DFT results

Compound	Symmetry	Case	Method	Remark	E_form [eV]
GaInPd2Ti2	P-6m2, No. 187	neutral Ga-on-In antisite (GaIn), 36 atoms per supercell, pure elements as reference	optB86b-vdW	doubtful: it includes the strain energy of another functional's geometry	-0.78
Sn5Si7	Pmm2	neutral Si vacancy (site 4 of 7), 24-atom cell, Sn-rich	DFT-HSE06	doubtful: it includes the strain energy of another functional's geometry	3.00
AlHf2Si2	Immm, No. 71	neutral Al vacancy (VAl), 30 atoms per supercell, pure elements as reference	DFT-PBEsol	-	0.64
Al3Ni2U	Cmmm, No. 65	neutral Al vacancy (VAl) (site 1 of 2), 36 atoms per supercell, pure elements as reference	BEEF-vdW	doubtful: it includes the strain energy of another functional's geometry	2.33
Ga8Se3S5	P1, No. 1	neutral Ga vacancy (VGa) (site 1 of 8), 32 atoms per supercell, pure elements as reference	PBEsol+D3(BJ)	doubtful: it includes the strain energy of another functional's geometry	3.60
CoAl3	P-1	neutral Co-on-Al antisite (site 1 of 7), 32-atom cell, Co-rich	DFT-r2SCAN	-	0.47
Zn10Cu2Mg	P-1, No. 2	neutral Mg-on-Cu antisite (MgCu), 26 atoms per supercell, pure elements as reference	r2SCAN+D3(BJ)	doubtful: it includes the strain energy of another functional's geometry	0.60
MnCo3Ga2	P-3m1	neutral Ga-on-Mn antisite, 36-atom cell, from the pure elements	DFT-PBEsol	-	-0.31
Zr3NiAuCuAl3	P3	neutral Al vacancy, 27-atom cell, from the pure elements	DFT-PBEsol	-	3.13
titanium dibromide	C2/m, No. 12	neutral Br vacancy (VBr) (site 2 of 2), 36-atom cell, Ti-rich growth conditions	DFT (LDA)	doubtful: it includes the strain energy of another functional's geometry	2.00
Ag4Y3Mg	P4/mmm, No. 123	neutral Mg vacancy (VMg), 32 atoms per supercell, pure elements as reference	DFT (LDA)	doubtful: it includes the strain energy of another functional's geometry	2.09
InBiZnS4	Imma, No. 74	neutral Zn vacancy (VZn), 28 atoms per supercell, pure elements as reference	DFT (LDA)	doubtful: it includes the strain energy of another functional's geometry	2.70
TaBa2As3	Cmcm, No. 63	neutral Ba vacancy (VBa), 24 atoms per supercell, pure elements as reference	r2SCAN+D3(BJ)-ATM	-	2.77
MgTaRh2	I4/mmm	neutral Rh vacancy, 32-atom cell, from the pure elements	DFT-HSE06	doubtful: it includes the strain energy of another functional's geometry	3.11
NaFrH2	P4/nmm, No. 129	neutral H self-interstitial (H_i), 32 atoms per supercell, pure elements as reference	DFT-PBEsol	doubtful: the cell's symmetry or starting geometry may have kept it from a lower structure	2.06
CuIr4La2As3	P-4m2, No. 115	neutral As vacancy (VAs) (4-fold site), 40 atoms per supercell, pure elements as reference	DFT-r2SCAN	-	3.52
InZn4Ag3La2	P-4m2, No. 115	neutral In-on-Ag antisite (InAg) (5-fold site), 30 atoms per supercell, pure elements as reference	PBEsol+D3(BJ)	doubtful: it includes the strain energy of another functional's geometry	-0.59
Hg3Zn3S4Se2	Cm	neutral Se vacancy (next to 4 Hg), 36-atom cell, from the pure elements	DFT-r2SCAN	doubtful: it includes the strain energy of another functional's geometry	0.63
Si6CGe5	Pm, No. 6	neutral Ge vacancy (VGe) (site 5 of 5), 24 atoms per supercell, pure elements as reference	DFT-PBEsol	-	2.18
Sn3Rh4Ca2Sb	P-4m2, No. 115	neutral Sn vacancy (VSn) (4-fold site), 30 atoms per supercell, pure elements as reference	DFT-HSE06	doubtful: it includes the strain energy of another functional's geometry	1.80
Mg3ZnO4	Imm2	neutral Zn vacancy, 32-atom cell, from the pure elements	PET-OMat-S (machine-learned potential)	-	5.03
Cs2NaLi3As2	Pm	neutral Na-on-As antisite (next to 4 Li and 2 Na), 32-atom cell, from the pure elements	DFT-r2SCAN	-	4.31
CuBa4NaC2O10	I-42m, No. 121	neutral O vacancy (VO) (site 1 of 3), 36 atoms per supercell, pure elements as reference	r2SCAN+rVV10	-	5.03
Sn3Mg4Ba2Sb	P-4m2, No. 115	neutral Sn self-interstitial (Sn_i), 40 atoms per supercell, pure elements as reference	SevenNet-l3i5 (machine-learned potential)	-	1.50